DFT results

1. ordered In0.25Ga0.75Te0.5Se0.5 (Cm): SevenNet-l3i5+D3(BJ) (machine-learned potential) E_form -0.4 eV per atom
2. strontium lead fluoride (SrPb2F6) (Immm), (100) face, 8.3 Å film: PBEsol calculated minimum vertical band gap 4.622 eV
3. L10 CoPt (P4/mmm), Si substituting for Co, 1 in 16: HISS (remark: doubtful) total spin magnetic moment of the cell 37.61 Bohr magnetons
4. ordered Cs0.25Rb0.75SnBi (Cm): PET-OMat-S+D3(BJ) (machine-learned potential) Voigt–Reuss–Hill shear modulus 9.71 GPa, E_Hill 25.22 GPa, highest zone-center phonon frequency of the computed cell 146.4 cm^-1, formation energy referenced to the P63mc phases of CsSnBi and RbSnBi 0.143 meV/atom, ν_H 0.298, longitudinal wave speed c_L in a polycrystal 2.430 km s⁻¹
5. YHf5N6 (C2/m), (010) surface, 9.6 Å film: HSE06 workfunction 3.2 eV
6. AlGa5Si6P6 (Cm): PET-OMat-S (machine-learned potential) V/N 21 Å³/atom
7. Sr-Cu compound Sr2Cu (Pnma), Ca substituting for Sr (site 1 of 2), 1 in 16: HSE06 electronic DOS in a window of about ±0.4 eV centered on the Fermi energy 0.686 states/eV per atom
8. strontium metasilicate (Pna21): r²SCAN+D3(BJ)-ATM electron effective mass 0.51 m0